Computed values

formula, system, method, remark, result
amorphous In-Zn mixed oxide with a molar In-to-Zn ratio of 1:5, "O atom (bonded to 1 In and 3 Zn; 3.89 Å from the defect) at interstitial H (charge -1; as a hydroxyl; nearest metals Zn at 2.4 Å, Zn at 2.4 Å, Zn at 2.6 Å, Zn at 2.8 Å and Zn at 2.9 Å)", HSE06 on r2SCAN geometries, "such values missed their lab check; a learned potential made the glass; it may ionize in a larger cell; metals trap two of the electrons, and in HSE06 such forms are almost never as stable as charge +1; includes a lasting rearrangement of the glass", quadrupole coupling C_Q of ¹⁷O 5.81 MHz
non-crystalline In–Ga–Zn oxide with [In]:[Ga]:[Zn] = 2:1:1, "O atom (bonded to 2 In, 1 Ga and 1 Zn at 1.86 to 2.53 Å), quenched sample no. 6, free of defects", r2SCAN with semicore states, such values missed their lab check; a learned potential made the glass, quadrupole coupling C_Q of ¹⁷O -2.42 MHz
non-crystalline In–Ga–Zn oxide with [In]:[Ga]:[Zn] = 2:2:1, "O atom (bonded to 1 In, 1 Ga and 1 Zn; 3.89 Å from the defect) at interstitial H (charge +1; as a hydroxyl; nearest metals Zn at 2.3 Å, Zn at 2.5 Å, In at 2.7 Å, Ga at 2.9 Å and Ga at 3.0 Å)", HSE06 on r2SCAN geometries, such values missed their lab check; a learned potential made the glass; includes a lasting rearrangement of the glass, quadrupole coupling C_Q of ¹⁷O 4.00 MHz
non-crystalline In–Ga–Zn oxide with [In]:[Ga]:[Zn] = 1:3:2, "O atom (bonded to 2 Ga and 1 Zn at 1.83 to 2.00 Å), quenched sample no. 1, free of defects", HSE06 on r2SCAN geometries, such values missed their lab check; a learned potential made the glass, quadrupole coupling C_Q of ¹⁷O -6.49 MHz
amorphous InGaZnO4 of low density (5.24 g/cm³), "O atom (bonded to 1 In and 2 Ga; 2.79 Å from the defect) at interstitial H (charge -1; as H on metal; nearest metals Ga at 1.5 Å, Ga at 2.8 Å, Zn at 3.0 Å, Ga at 3.1 Å and Zn at 3.7 Å)", HSE06 on r2SCAN geometries, "such values missed their lab check; a learned potential made the glass; usually not the lowest form at this charge; the sign means little, as η is near 1", quadrupole coupling C_Q of ¹⁷O 5.02 MHz
non-crystalline In–Ga–Zn oxide with [In]:[Ga]:[Zn] = 4:1:1, "O atom (bonded to 4 In; 2.67 Å from the defect) at an O vacancy (charge +2; the missing O was bonded to 3 In and 1 Ga; nearest metals Ga at 2.1 Å, In at 2.5 Å, In at 2.5 Å, In at 2.6 Å and Zn at 2.8 Å)", DFT-r2SCAN, such values missed their lab check; a learned potential made the glass, quadrupole coupling C_Q of ¹⁷O 2.22 MHz; field-gradient asymmetry η 0.17
amorphous Ga-Zn oxide (Ga:Zn = 2:1), "O atom (bonded to 2 Ga and 2 Zn; 3.61 Å from the defect) at an O vacancy holding one H (charge -1; as H on metal; the missing O was bonded to 3 Ga; nearest metals Ga at 1.9 Å, Ga at 1.9 Å, Ga at 2.3 Å, Zn at 3.2 Å and Ga at 3.3 Å)", HSE06 on r2SCAN geometries, "such values missed their lab check; a learned potential made the glass; metals trap two of the electrons, and in HSE06 such forms are almost never as stable as charge +1; the sign means little, as η is near 1", quadrupole coupling C_Q of ¹⁷O -3.10 MHz
amorphous Ga2O3, "O atom (bonded to 3 Ga; 3.80 Å from the defect) at interstitial H (charge -1; as a hydroxyl; nearest metals Ga at 2.4 Å, Ga at 2.5 Å, Ga at 2.5 Å, Ga at 2.6 Å and Ga at 2.9 Å)", LAK on r2SCAN geometries, "such values missed their lab check; a learned potential made the glass; metals trap two of the electrons, and in HSE06 such forms are almost never as stable as charge +1", quadrupole coupling C_Q of ¹⁷O 5.02 MHz
non-crystalline In–Ga–Zn oxide with [In]:[Ga]:[Zn] = 3:1:2, "O atom (bonded to 3 In and 1 Zn at 1.98 to 2.59 Å), quenched sample no. 2, free of defects", LAK on r2SCAN geometries, such values missed their lab check; a learned potential made the glass, quadrupole coupling C_Q of ¹⁷O 1.63 MHz
non-crystalline In–Ga–Zn oxide with [In]:[Ga]:[Zn] = 2:1:2, "O atom (bonded to 4 In; to 3 In without the defect; 2.79 Å from the defect) at an O vacancy (charge 0; the missing O was bonded to 3 In and 1 Ga; nearest metals Ga at 1.8 Å, In at 2.0 Å, In at 2.4 Å, In at 2.5 Å and Ga at 3.5 Å)", HSE06 on r2SCAN geometries, such values missed their lab check; a learned potential made the glass, quadrupole coupling C_Q of ¹⁷O -3.60 MHz
amorphous In-Ga mixed oxide with a molar In-to-Ga ratio of 1:5, "O atom (bonded to 3 Ga; 3.85 Å from the defect) (the lower in coupling of 2 such) at interstitial H (charge +1; as a hydroxyl; nearest metals Ga at 2.4 Å, Ga at 2.6 Å, In at 2.7 Å, Ga at 2.9 Å and Ga at 3.6 Å)", DFT-r2SCAN, such values missed their lab check; a learned potential made the glass, quadrupole coupling C_Q of ¹⁷O 4.67 MHz; field-gradient asymmetry η 0.12
non-crystalline In–Ga–Zn oxide with [In]:[Ga]:[Zn] = 3:1:1, "O atom (bonded to 4 In; 3.15 Å from the defect) at interstitial H (charge +1; as a hydroxyl; nearest metals In at 2.5 Å, Ga at 2.6 Å, In at 2.7 Å, In at 2.7 Å and In at 2.8 Å)", DFT-r2SCAN, such values missed their lab check; a learned potential made the glass, quadrupole coupling C_Q of ¹⁷O 2.40 MHz; field-gradient asymmetry η 0.62
non-crystalline In–Ga–Zn oxide with [In]:[Ga]:[Zn] = 4:2:3, "O atom (bonded to 1 In, 1 Ga and 2 Zn; 3.53 Å from the defect) at an O vacancy (charge 0; the missing O was bonded to 2 In and 2 Ga; nearest metals Ga at 1.5 Å, Ga at 1.9 Å, In at 2.4 Å, In at 2.5 Å and Zn at 3.5 Å)", HSE06 on r2SCAN geometries, such values missed their lab check; a learned potential made the glass; it may ionize in a larger cell, quadrupole coupling C_Q of ¹⁷O -2.13 MHz
non-crystalline In–Ga–Zn oxide with [In]:[Ga]:[Zn] = 1:2:1, "O atom (of a hydroxyl; neighbours Zn at 1.91 Å (which has 5 O), Ga at 2.02 Å (5 O); H at 0.967 Å; 0.97 Å from the defect) at interstitial H (charge -1; as a hydroxyl; nearest metals Zn at 2.3 Å, Ga at 2.4 Å, Zn at 2.9 Å, In at 2.9 Å and Ga at 3.0 Å)", LAK on r2SCAN geometries, "such values missed their lab check; a learned potential made the glass; metals trap two of the electrons, and in HSE06 such forms are almost never as stable as charge +1; includes a lasting rearrangement of the glass", quadrupole coupling C_Q of ¹⁷O -7.56 MHz; field-gradient asymmetry η 0.51
amorphous Ga-Zn mixed oxide with a molar Ga-to-Zn ratio of 1:5, "O atom (bonded to 4 Zn; 2.64 Å from the defect) at an O vacancy (charge +2; the missing O was bonded to 4 Zn; nearest metals Zn at 2.1 Å, Zn at 2.3 Å, Zn at 2.3 Å, Zn at 2.4 Å and Zn at 2.9 Å)", LAK on r2SCAN geometries, such values missed their lab check; a learned potential made the glass, quadrupole coupling C_Q of ¹⁷O 3.04 MHz
non-crystalline In–Ga–Zn oxide with [In]:[Ga]:[Zn] = 1:1:4, "O atom (bonded to 2 In and 1 Zn; 2.79 Å from the defect) at interstitial H (charge -1; as a hydroxyl; nearest metals Zn at 2.5 Å, Zn at 2.6 Å, In at 2.7 Å, In at 2.8 Å and Zn at 2.9 Å)", HSE06 on r2SCAN geometries, "such values missed their lab check; a learned potential made the glass; it may ionize in a larger cell; metals trap two of the electrons, and in HSE06 such forms are almost never as stable as charge +1", quadrupole coupling C_Q of ¹⁷O 3.88 MHz
amorphous In-Ga mixed oxide with a molar In-to-Ga ratio of 3:1, "O atom (bonded to 3 In and 1 Ga at 1.81 to 2.55 Å), quenched sample no. 1, free of defects", r2SCAN with semicore states, such values missed their lab check; a learned potential made the glass, quadrupole coupling C_Q of ¹⁷O 4.03 MHz
non-crystalline In–Ga–Zn oxide with [In]:[Ga]:[Zn] = 1:4:1, "O atom (bonded to 3 Ga; 3.43 Å from the defect) at interstitial H (charge -1; as H on metal; nearest metals Zn at 1.6 Å, Ga at 1.8 Å, Ga at 2.7 Å, Ga at 3.4 Å and Ga at 3.4 Å)", DFT-r2SCAN, such values missed their lab check; a learned potential made the glass; usually not the lowest form at this charge, quadrupole coupling C_Q of ¹⁷O 6.83 MHz; field-gradient asymmetry η 0.06
amorphous In2O3, "O atom (bonded to 4 In; 2.81 Å from the defect) at an O vacancy holding one H (charge +1; as H on metal; the missing O was bonded to 4 In; nearest metals In at 2.2 Å, In at 2.2 Å, In at 2.4 Å, In at 2.6 Å and In at 3.6 Å)", LAK on r2SCAN geometries, such values missed their lab check; a learned potential made the glass; includes a lasting rearrangement of the glass, quadrupole coupling C_Q of ¹⁷O -1.78 MHz
amorphous In-Ga-Zn oxide (In:Ga:Zn = 1:1:2), "O atom (bonded to 2 Ga and 2 Zn at 1.86 to 2.18 Å), defect-free, quenched sample 3", HSE06 on r2SCAN geometries, such values missed their lab check; a learned potential made the glass, quadrupole coupling C_Q of ¹⁷O -2.90 MHz
non-crystalline In–Ga–Zn oxide with [In]:[Ga]:[Zn] = 5:1:6, "O atom (bonded to 2 In, 1 Ga and 1 Zn; 2.68 Å from the defect) at an O vacancy holding one H (charge -1; as H on metal; the missing O was bonded to 4 In; nearest metals In at 1.7 Å, In at 2.2 Å, In at 2.3 Å, In at 2.6 Å and In at 3.7 Å)", LAK on r2SCAN geometries, "such values missed their lab check; a learned potential made the glass; it may ionize in a larger cell; metals trap two of the electrons, and in HSE06 such forms are almost never as stable as charge +1", quadrupole coupling C_Q of ¹⁷O 2.22 MHz
amorphous In-Zn mixed oxide with a molar In-to-Zn ratio of 5:1, "O atom (bonded to 3 In at 2.02 to 2.13 Å), quenched sample no. 2, free of defects", r2SCAN with semicore states, such values missed their lab check; a learned potential made the glass, quadrupole coupling C_Q of ¹⁷O 4.35 MHz
amorphous In-Zn oxide (In:Zn = 1:2), "O atom (bonded to 3 In and 1 Zn; 3.22 Å from the defect) at an O vacancy (charge 0; the missing O was bonded to 3 In and 1 Zn; nearest metals In at 1.2 Å, Zn at 2.1 Å, In at 2.3 Å, In at 3.1 Å and In at 3.2 Å)", LAK on r2SCAN geometries, "such values missed their lab check; a learned potential made the glass; the structure isn't a minimum in HSE06; the sign means little, as η is near 1", quadrupole coupling C_Q of ¹⁷O -1.29 MHz
amorphous In-Zn mixed oxide with a molar In-to-Zn ratio of 1:3, "O atom (neighbours Zn at 1.97 Å (which has 4 O), Zn at 2.00 Å (4 O), In at 2.08 Å (5 O), In at 2.37 Å (5 O); 2.54 Å from the defect) at an O vacancy holding two H (charge 0; as two H on metals; the missing O was bonded to 3 In and 1 Zn; nearest metals In at 2.1 Å, Zn at 2.1 Å, In at 2.2 Å, In at 2.6 Å and Zn at 2.9 Å)", HSE06 on r2SCAN geometries, such values missed their lab check; a learned potential made the glass, quadrupole coupling C_Q of ¹⁷O -3.56 MHz; field-gradient asymmetry η 0.65
amorphous In-Ga-Zn oxide (In:Ga:Zn = 1:3:6), "O atom (bonded to 1 In, 1 Ga and 2 Zn; 2.89 Å from the defect) at interstitial H (charge +1; as a hydroxyl; nearest metals Zn at 2.5 Å, Zn at 2.5 Å, In at 2.7 Å, Ga at 2.9 Å and Zn at 3.0 Å)", HSE06 on r2SCAN geometries, such values missed their lab check; a learned potential made the glass; the structure isn't a minimum in HSE06, quadrupole coupling C_Q of ¹⁷O 3.03 MHz
amorphous In-Ga mixed oxide with a molar In-to-Ga ratio of 1:2, "O atom (bonded to 3 Ga; 2.81 Å from the defect) at an O vacancy holding two H (charge 0; as two H on metals; the missing O was bonded to 1 In and 2 Ga; nearest metals Ga at 1.9 Å, In at 2.4 Å, In at 3.1 Å, Ga at 3.3 Å and Ga at 3.4 Å)", DFT-r2SCAN, such values missed their lab check; a learned potential made the glass; includes a lasting rearrangement of the glass, quadrupole coupling C_Q of ¹⁷O 6.21 MHz; field-gradient asymmetry η 0.24
non-crystalline In–Ga–Zn oxide with [In]:[Ga]:[Zn] = 3:2:1, "O atom (bonded to 2 In and 1 Ga; 3.00 Å from the defect) at an O vacancy holding one H (charge -1; as H on metal; the missing O was bonded to 2 In, 1 Ga and 1 Zn; nearest metals Ga at 2.1 Å, In at 2.1 Å, Zn at 2.4 Å, In at 2.5 Å and In at 3.6 Å)", HSE06 on r2SCAN geometries, "such values missed their lab check; a learned potential made the glass; metals trap two of the electrons, and in HSE06 such forms are almost never as stable as charge +1; includes a lasting rearrangement of the glass", quadrupole coupling C_Q of ¹⁷O 5.26 MHz
non-crystalline In–Ga–Zn oxide with [In]:[Ga]:[Zn] = 10:1:1, "O atom (bonded to 4 In; 2.75 Å from the defect) at an O vacancy holding two H (charge +2; as one H on metal and a hydroxyl; the missing O was bonded to 4 In; nearest metals In at 2.1 Å, In at 2.2 Å, In at 2.3 Å, In at 2.3 Å and In at 3.4 Å)", LAK on r2SCAN geometries, such values missed their lab check; a learned potential made the glass, quadrupole coupling C_Q of ¹⁷O -1.29 MHz
non-crystalline In–Ga–Zn oxide with [In]:[Ga]:[Zn] = 2:1:3, "O atom (bonded to 1 In and 3 Zn; 3.18 Å from the defect) at an O vacancy (charge 0; the missing O was bonded to 1 In, 1 Ga and 2 Zn; nearest metals Ga at 1.7 Å, In at 1.9 Å, Zn at 2.0 Å, Zn at 2.6 Å and Ga at 2.8 Å)", HSE06 on r2SCAN geometries, such values missed their lab check; a learned potential made the glass; it may ionize in a larger cell, quadrupole coupling C_Q of ¹⁷O 2.95 MHz